Computed values

According to r2SCAN+rVV10, trigonal GaInSSe (space group P3m1, No. 156) has a S NQCC (absolute value) of 16.5 MHz and a highest NQR transition frequency for S of 8.25 MHz. At the r2SCAN+U level, monoclinic AsCCs2MnO7 (space group P2_1/m, No. 11) shows a Mn NQCC (absolute value) of 36.4 MHz, a highest NQR transition frequency for Mn of 10.5 MHz, an electric field gradient Vzz at C of 2.71 ×10²¹ V/m², a C-site field-gradient asymmetry parameter of 0.53, an electric field gradient Vzz at As of -10.3 ×10²¹ V/m² and an As-site field-gradient asymmetry parameter of 0.43.